Calculated properties

rhombohedral copper disulfide (CuS₂) [R-3m], (11-20) face, 12.7 Å thick film
functional: HISS
electron work function: 5.67 eV

tetragonal BiLa₂Rh₂ [P4/mbm], (100) face, 7.7 Å thick film
functional: GGA-PBEsol
electron work function: 2.91 eV

trigonal CoCuIn₃ [P3m1], (11-20) face, 4.4 Å thick film
functional: r²SCAN
electron work function: 4.23 eV

CaCu2Al [P63/mmc], (10-10) surface, 10.9 Å film
functional: LDA
electron work function: 3.08 eV

Nb2WMo4 [Fmm2], (100) surface, 7.9 Å film
functional: GGA-PBEsol
electron work function: 4.03 eV

orthorhombic CoMo₃Ni₂Si₃ [Imm2], (010) face, 8.1 Å thick film
functional: MS-B86bl
electron work function: 4.49 eV

hexagonal GaMg₄Pt₂Si [P-6m2], (11-20) face, 4.3 Å thick film
functional: r²SCAN
electron work function: 3.93 eV

MgMnZn6 [Amm2], (010) surface, 8.3 Å film
functional: AM05
electron work function: 2.93 eV

Sc2TiZn6 [P6/mmm], (10-10) surface, 6.4 Å film
functional: HSE
electron work function: 4.04 eV

monoclinic Ge₂SnTe₄ [C2/m], (110) face, 7.7 Å thick film
functional: r²SCAN
electron work function: 4.71 eV

Cu2Ni3Ge2 [R-3m], (10-11) surface, 10.1 Å film
functional: LDA
electron work function: 4.92 eV

Ir2PtGe4 [C2/m], (001) surface, 11.3 Å film
functional: GGA-PBEsol
electron work function: 4.75 eV